Calculated properties

With PBE, we obtain for a (110) slab of LiAg (film thickness ~13 Å) (remark: doubtful) an electronic density of states near the Fermi level (within about 0.2 eV) of 0.320 states/eV per atom.
With PBE, we obtain for the (11-20) surface of InAuNiSn (space group P3m1) (8.3 Å film) an electronic density of states near the Fermi level (within about 0.2 eV) of 0.569 states/eV per atom.
Calculations on the (0001) surface of Cu3Sn (space group P63/mmc) (6.5 Å film) with r²SCAN+D3(BJ) yield an electronic density of states near the Fermi level (within about 0.2 eV) of 0.395 states/eV per atom.
With PBE, we obtain for a (010) slab of Fe3Co (around 8 Å thick, {110} surface in the parent cubic setting, substitutional Mn on the outermost Co sites) an electronic density of states near the Fermi level (within about 0.2 eV) of 1.016 states/eV per atom, a spin polarization near the Fermi level of -16.20 % and a largest local magnetic moment (spin contribution) of 3.203 μ_B.
Calculations on Ca2Au2Pb (space group P4/mbm) with PBE+D3 yield an electronic density of states near the Fermi level (within about 0.2 eV) of 0.371 states/eV per atom.
With PW91, we obtain for NiH (space group Fm-3m) (remark: doubtful) an electronic density of states near the Fermi level (within about 0.2 eV) of 0.417 states/eV per atom.
Calculations on a (001)-oriented Zr2TiC3 surface (space group Immm) (film thickness 14.6 Å) with PBE yield an electronic density of states near the Fermi level (within about 0.2 eV) of 0.279 states/eV per atom.
Calculations on the (100) surface of VS (space group Pnma) (11.7 Å film) with PBE yield an electronic density of states near the Fermi level (within about 0.2 eV) of 0.869 states/eV per atom.
With PBE, we obtain for the (100) surface plane of Z phase (NbCrN) (film thickness 7.6 Å) (remark: doubtful) an electronic density of states near the Fermi level (within about 0.2 eV) of 0.843 states/eV per atom.
With r²SCAN+SOC, we obtain for a (10-11)-oriented PdIr surface (space group R-3m) (film thickness 9.4 Å) an electronic density of states near the Fermi level (within about 0.2 eV) of 1.221 states/eV per atom.
With PBEsol, we obtain for a (111)-oriented LuIn3 surface (space group Pm-3m) (film thickness 10.4 Å) (remark: doubtful) an electronic density of states near the Fermi level (within about 0.2 eV) of 0.494 states/eV per atom.
Calculations on a (100)-oriented Pt2GeSi surface (space group Pmn2_1) (film thickness 7.3 Å) with PBEsol yield an electronic density of states near the Fermi level (within about 0.2 eV) of 0.412 states/eV per atom.
With LDA, we obtain for Ti (space group P6/mmm) an electronic density of states near the Fermi level (within about 0.2 eV) of 0.974 states/eV per atom and an average Fermi velocity of 2.425 10⁵ m/s.
Calculations on a (100)-oriented K2Au3 surface (space group Immm) (film thickness 9.7 Å) with r²SCAN yield an electronic density of states near the Fermi level (within about 0.2 eV) of 0.159 states/eV per atom.
With PBE, we obtain for a (100)-oriented BaMnCoAs2 surface (space group I-4m2) (film thickness 4.0 Å) an electronic density of states near the Fermi level (within about 0.2 eV) of 0.726 states/eV per atom, a spin polarization near the Fermi level of -36.71 % and a largest local magnetic moment (spin contribution) of 3.406 μ_B.
With rVV10, we obtain for the (010) surface of ZrTiSi2 (space group P21/m) (7.4 Å film) an electronic density of states near the Fermi level (within about 0.2 eV) of 0.624 states/eV per atom.
Calculations on PdNiGaAs (space group Pmn2_1) with PBEsol yield an electronic density of states near the Fermi level (within about 0.2 eV) of 0.311 states/eV per atom.
With PBEsol, we obtain for a (100)-oriented CoNiCu surface (space group I4mm) (film thickness 4.9 Å) an electronic density of states near the Fermi level (within about 0.2 eV) of 1.303 states/eV per atom, a spin polarization near the Fermi level of -69.95 % and a largest local magnetic moment (spin contribution) of 1.852 μ_B.
Calculations on a (110)-oriented Fe2CoPd surface (space group P4/mmm) (film thickness 3.8 Å) with PBEsol yield an electronic density of states near the Fermi level (within about 0.2 eV) of 0.906 states/eV per atom and a largest local magnetic moment (spin contribution) of 2.907 μ_B.
With r²SCAN, we obtain for the (100) surface of IrPtGeSi (space group Pmn21) (5.4 Å film) an electronic density of states near the Fermi level (within about 0.2 eV) of 0.416 states/eV per atom.
With r²SCAN, we obtain for rutile VO2 (space group P42/mnm) (remark: doubtful) an electronic density of states near the Fermi level (within about 0.2 eV) of 0.826 states/eV per atom.
With r²SCAN, we obtain for a (010)-oriented GaAlSb2 surface (space group Cm) (film thickness 5.6 Å) an electronic density of states near the Fermi level (within about 0.2 eV) of 0.308 states/eV per atom.
Calculations on Au3Cd (space group Pm-3m) with PBE yield an electronic density of states near the Fermi level (within about 0.2 eV) of 0.319 states/eV per atom.
With vdW-DF-cx, we obtain for the (110) surface of V2MnCo (space group P4/mmm) (4.0 Å film) an electronic density of states near the Fermi level (within about 0.2 eV) of 0.951 states/eV per atom and a largest local magnetic moment (spin contribution) of 0.004 μ_B.
With PBE, we obtain for a (11-20)-oriented LuHf2Zr surface (space group P-6m2) (film thickness 6.4 Å) an electronic density of states near the Fermi level (within about 0.2 eV) of 1.168 states/eV per atom.
With PBEsol, we obtain for a (110)-oriented L10 MnGa surface (space group P4/mmm) (film thickness 15.1 Å) an electronic density of states near the Fermi level (within about 0.2 eV) of 0.612 states/eV per atom, a spin polarization near the Fermi level of -7.38 % and a largest local magnetic moment (spin contribution) of 2.929 μ_B.
Calculations on a (001) slab of Fe2CoO3 (approx. thickness 13 Å, Ni instead of the outermost Fe) with PBEsol yield an electronic density of states near the Fermi level (within about 0.2 eV) of 0.881 states/eV per atom, a spin polarization near the Fermi level of -62.90 % and a largest local magnetic moment (spin contribution) of 3.681 μ_B.
Calculations on a (110)-oriented PbGe5 surface (space group C2/m) (film thickness 8.0 Å) with r²SCAN+D3(BJ) yield an electronic density of states near the Fermi level (within about 0.2 eV) of 0.268 states/eV per atom.
Calculations on the (111) surface of Ni (space group Fm-3m) (4.0 Å film) with PBEsol yield an electronic density of states near the Fermi level (within about 0.2 eV) of 1.907 states/eV per atom, a spin polarization near the Fermi level of -81.12 % and a largest local magnetic moment (spin contribution) of 0.672 μ_B.
Calculations on a (110)-oriented L10 PdNi surface (space group P4/mmm) (film thickness 9.4 Å) with r²SCAN yield an electronic density of states near the Fermi level (within about 0.2 eV) of 1.154 states/eV per atom, a spin polarization near the Fermi level of -78.38 % and a largest local magnetic moment (spin contribution) of 1.069 μ_B.
With PBEsol, we obtain for the (111) surface of AuCu3-type ScIn3 (space group Pm-3m) (10.3 Å film) (remark: doubtful) an electronic density of states near the Fermi level (within about 0.2 eV) of 0.546 states/eV per atom.
Calculations on a (010)-oriented Nb3CN2 surface (space group Amm2) (film thickness 18.3 Å) with r²SCAN yield an electronic density of states near the Fermi level (within about 0.2 eV) of 0.367 states/eV per atom.